According to DFT (PBEsol), AlN in the NaCl (B1) structure containing 8.33% indium and 8.33% yttrium on the metal sites (stress-free, Al40In4Y4N48 SQS supercell, one configuration) (remark: the same calculation in HSE06 missed its lab check) has a computed electronic band gap (counting any defect levels) of 2.90 eV.
According to r2SCAN+rVV10, Pca2₁ Hf0.5Zr0.5O2 with 6.25% Tm on cation sites, compensated by vacancies on 1.56% of O sites (stress-free, Hf15Zr15Tm2O63 SQS supercell, one configuration) (remark: not checked against measurements; 4f levels left out) has a computed electronic band gap (counting any defect levels) of 3.78 eV.
At the HSE06 on r2SCAN+rVV10 geometries level, vacancy-compensated HfO2:Y (space group Pca21, 6.25 at.% Y on a cation basis, 1.56% of O sites empty, dopants filling neighboring cation planes ⊥ c in turn) (Hf30Y2O63 cell at zero stress, coherent polarization reversal in which polar layers become spacers and vice versa) (remark: another path to the same state is lower) shows a computed electronic band gap (at the transition state) of 5.22 eV.
At the HSE06 on r2SCAN+rVV10 geometries level, orthorhombic (oIII, Pca2_1) ZrO2 with 1.56% of its oxygen sites left vacant without charge compensation ((111) film, -2% biaxial, Zr32O63 cell, coherent reversal (tetragonal pathway)) shows a computed electronic band gap (at the transition state) of 2.28 eV.
According to HSE06 on r2SCAN+rVV10 geometries, wurtzite GaN with 25% Mg and 25% Sn on the cation sublattice (zero stress, one Ga24Mg12Sn12N48 SQS supercell, coherent switching path through the planar layered-hexagonal structure) has a computed electronic band gap (at the transition state) of 1.40 eV.
At the HSE06 hybrid DFT level, Y/W co-doped tetragonal Hf0.5Zr0.5O2 (P42/nmc) with 6.25% Y and 3.12% W on the cation sites (stress-free, Zr15Hf14Y2WO64 SQS supercell, one configuration) (remark: not checked against measurements) shows a computed electronic band gap (counting any defect levels) of 4.49 eV.
At the HSE06 on r2SCAN+rVV10 geometries level, a bilayer of H-WSeTe (Se-W-Te from the bottom) on H-WSeTe (Te-W-Se from the bottom) in AbA CbC stacking (stacking order: bottom → top, anions: uppercase) (remark: not checked against measurements) shows a computed electronic band gap of 1.35 eV.
According to HSE06 on r2SCAN+rVV10 geometries, calcium-doped wurtzite Zn0.67Mg0.33O (4.17% of cation sites) (stress-free, Zn30Mg16Ca2O48 SQS supercell, one configuration) (remark: this method missed its lab check) has a computed electronic band gap (counting any defect levels) of 3.43 eV.
At the HSE06 on r2SCAN+rVV10 geometries level, layered hexagonal (held flat) ZnO with Li on 16.7% of the cation sites and Sc on 16.7% of the cation sites (stress-free, one quasi-random Zn32Li8Sc8O48 cell) (remark: this method missed its lab check) shows a computed electronic band gap (counting any defect levels) of 2.74 eV.
According to r2SCAN+rVV10, NbOI2-type TaOClI monolayer, Cl/I bridge-ordered, metals dimerized across Cl (optimized from a polar starting geometry) (remark: not checked against measurements; it has no polar well) has a computed electronic band gap of 1.13 eV.
According to DFT-LDA, ZrO2 in the tetragonal P42/nmc structure with Ho replacing 18.8% of the cations, charge-balanced by vacancies on 4.69% of the O sites (stress-free, Zr26Ho6O61 SQS supercell, one configuration) (remark: not checked against measurements; the tetragonal cell is distorted, and is tetragonal only on average; nearer to cubic than to tetragonal; 4f levels left out) has a computed electronic band gap (counting any defect levels) of 3.73 eV.
At the HSE06 on r2SCAN+rVV10 geometries level, Be-substituted rocksalt CaO (4 Be_Ca per 16-f.u. cell) (one SQS realization, zero-stress geometry, s.g. P1) (remark: not checked against measurements) shows a computed electronic band gap of 5.71 eV.
According to HSE06 on r2SCAN+rVV10 geometries, orthorhombic (oIII, Pca2_1) ZrO2 with 3.12% of its oxygen sites left vacant without charge compensation ((001) orientation, -2% equibiaxial strain, Zr32O62 simulation cell, homogeneous P reversal via Pbcm, O traversing the metal-ion planes) has a computed electronic band gap (at the transition state) of 2.52 eV.
At the DFT-LDA level, Pca2₁ Hf0.25Zr0.75O2 with 3.12% Ba on cation sites, compensated by vacancies on 1.56% of O sites (stress-free, Zr24Hf7BaO63 SQS supercell, one configuration) (remark: not checked against measurements) shows a computed electronic band gap (counting any defect levels) of 3.71 eV.
At the HSE06 on r2SCAN+rVV10 geometries level, polar orthorhombic (Pca21) Hf0.5Zr0.5O2 ((011) film at +3% biaxial strain, one quasi-random Hf16Zr16O64 cell, uniform polarization reversal with the polar and spacer layers swapping roles) shows a computed electronic band gap (at the transition state) of 6.06 eV.
At the DFT (PBEsol) level, a two-dimensional TiOI2 monolayer with the NbOI2-type lattice (optimized from a polar starting geometry) (remark: not checked against measurements; rough, as the gap is nearly or fully closed) shows a computed electronic band gap of 0.09 eV.
At the HSE06 on r2SCAN+rVV10 geometries level, Al,Mo-codoped polar orthorhombic HfO2 (Pca2₁) with 12.5% Al and 6.25% Mo on the cation sites (zero stress, single Hf26Al4Mo2O64 SQS, homogeneous polarization switching via Pbcm, O ions crossing the cation planes) shows a computed electronic band gap (at the transition state) of 2.29 eV.
At the HSE06 on r2SCAN+rVV10 geometries level, Pbcn-phase Hf0.5Zr0.5O2 with Zn and W substituting 3.12% and 3.12% of the cations, respectively (stress-free, Hf15Zr15ZnWO64 SQS supercell, one configuration) (remark: not checked against measurements) shows a computed electronic band gap (counting any defect levels) of 4.32 eV.
According to HSE06 on r2SCAN+rVV10 geometries, Ba/Nb co-doped tetragonal ZrO2 (P42/nmc) with 6.25% Ba and 12.5% Nb on the cation sites (stress-free, Zr26Nb4Ba2O64 SQS supercell, one configuration) (remark: not checked against measurements; the tetragonal cell is distorted, and is tetragonal only on average) has a computed electronic band gap (counting any defect levels) of 4.41 eV.
According to HSE06 on r2SCAN+rVV10 geometries, Hf0.75Zr0.25O2 in the tetragonal P42/nmc structure with Sr replacing 3.12% of the cations, charge-balanced by vacancies on 1.56% of the O sites (stress-free, Hf23Zr8SrO63 SQS supercell, one configuration) (remark: not checked against measurements; the tetragonal cell is distorted, and is tetragonal only on average) has a computed electronic band gap (counting any defect levels) of 5.65 eV.
According to rev-vdW-DF2, a bilayer of WSiGeN4 (N-Ge-N-W-N-Si-N from the bottom) on WSi2N4 in AbBcBbA BcCaCcB stacking (sites labeled bottom to top, uppercase for anions and lowercase for cations, strained to the same lattice parameter) (remark: not checked against measurements) has a computed electronic band gap of 1.18 eV.
At the HSE06 on r2SCAN+rVV10 geometries level, polar orthorhombic (Pca21) Hf0.5Zr0.5O2 with Sc on 3.12% of the cation sites and F on 1.56% of the anion sites (stress-free, one quasi-random Zr16Hf15ScO63F cell) (remark: not checked against measurements) shows a computed electronic band gap (counting any defect levels) of 5.69 eV.
At the HSE06 hybrid DFT level, Mg,Mo-codoped polar orthorhombic ZrO2 (Pca2₁) with 6.25% Mg and 6.25% Mo on the cation sites (stress-free, Zr28Mg2Mo2O64 SQS supercell, one configuration) (remark: not checked against measurements) shows a computed electronic band gap (counting any defect levels) of 3.49 eV.
According to HSE06 on r2SCAN+rVV10 geometries, Y,Nb-codoped polar orthorhombic ZrO2 (Pca2₁) with 6.25% Y and 6.25% Nb on the cation sites ((001) film with εxx = εyy = +2% in the film plane, one Zr28Y2Nb2O64 SQS supercell, homogeneous reversal, former spacer layers carrying the polarization afterwards and former polar layers acting as spacers) has a computed electronic band gap (at the transition state) of 4.79 eV.
At the HSE06 on r2SCAN+rVV10 geometries level, a parallel bilayer of WSi2N4 in AbBcBbA BcCaCcB stacking (under a vertical pressure of 4 GPa, sites lettered from the bottom, anions in capitals) (remark: not checked against measurements) shows a computed electronic band gap of 2.42 eV.
According to rev-vdW-DF2, the PtSe2 monolayer supported on a polar α-In2Se3-like Al2Se3 monolayer (1×1 PtSe2 overlayer on the sixfold side of a 1×1 polar layer strained to match it, polarization directed away from the overlayer) (remark: not checked against measurements) has a computed electronic band gap of 0.71 eV.
According to r2SCAN meta-GGA, Ca-Nb co-doped m-ZrO2 (P21/c), 6.25 cat% Ca and 12.5 cat% Nb (stress-free, Zr26Nb4Ca2O64 SQS supercell, one configuration) (remark: not checked against measurements) has a computed electronic band gap (counting any defect levels) of 3.50 eV.
According to HSE06 on r2SCAN+rVV10 geometries, polar orthorhombic (Pca21) HfO2 with C on 1.56% of the anion sites and compensating vacancies on 1.56% of the O sites (stress-free, Hf32CO62 cell, uniform polarization reversal through the tetragonal structure) has a computed electronic band gap (at the transition state) of 4.28 eV.
At the DFT-LDA level, a bilayer of WSiGeN4 (N-Si-N-W-N-Ge-N from the bottom) in AbBcBbA BcCaCcB stacking (stacking order: bottom → top, anions: uppercase) (remark: not checked against measurements) shows a computed electronic band gap of 1.25 eV.
At the DFT-LDA level, monolayer α-In2Se3-type Al2S2Se whose planes run S, Al, Se, Al, S from the bottom (optimized from a polar initial structure, lower metal tetrahedrally and upper metal octahedrally coordinated) (remark: not checked against measurements; another form is lower than the polar one) shows a computed electronic band gap of 1.29 eV.
According to HSE06 on r2SCAN+rVV10 geometries, Pca2₁ Hf0.5Zr0.5O2 with 12.5% Gd on cation sites, compensated by vacancies on 3.12% of O sites ((111) layer biaxially strained by -2%, one Hf14Zr14Gd4O62 quasirandom cell, no configurational averaging) (remark: not checked against measurements; 4f levels left out) has a computed electronic band gap (counting any defect levels) of 5.32 eV.
According to HSE06 on r2SCAN+rVV10 geometries, wurtzite AlN with 16.7% Zn and 16.7% Si on the cation sublattice ((0001) film, +1% biaxial strain, one Al32Zn8Si8N48 SQS, lowest-barrier unconstrained switching path found, 48 f.u.) has a computed electronic band gap (at the transition state) of 3.69 eV.